First-principles data

At the HSE06 on r2SCAN geometries level, an O atom (bonded to 1 In, 1 Ga and 2 Zn; 3.22 Å from the defect) at an O vacancy holding one H (charge -1; as H on metal; the missing O was bonded to 2 In, 1 Ga and 1 Zn; nearest metals In at 2.0 Å, In at 2.2 Å, Zn at 2.5 Å, Ga at 3.0 Å and Zn at 3.1 Å) in amorphous indium gallium zinc oxide with an atomic ratio of In:Ga:Zn = 2:1:3 (remark: such values missed their lab check; a learned potential made the glass; metals trap two of the electrons, and in HSE06 such forms are almost never as stable as charge +1) shows a ¹⁷O NMR quadrupolar coupling parameter C_Q of -3.34 MHz.